Simulation summary

- ordered Sc0.5Al0.5N in P3m1, trigonal, (0001) biaxial strain, ε∥ = +3%, ε⊥ = 0: PET-OMAD-S (machine-learned potential) E_strained − E_unstrained 25.09 meV/atom, mean in-plane stress σ∥ (positive = tensile) 10.16 GPa
- aluminium monoselenide (AlSe) in C2/m, monoclinic: optB88-vdW average electron effective mass 0.44 mₑ
- stannite CZSiS in I-42m, tetragonal: LDA density 4.239 g/cc, average nearest-neighbor distance 2.190 Å, a 5.149 Å, lattice parameter c 10.31 Å, mean distance d_avg of the 4 nearest atoms from the S site 2.232 Å; vs lab value: Cu2ZnSiS4 (orthorhombic wurtz-stannite, Pmn21): density 3.94 g/cm³ (observed)
- InS in Fm-3m: PBE+D3(BJ) heat of formation -0.53 eV/atom; vs lab value: InS (Pnnm): formation enthalpy -138.1 kJ/mol (298.15 K)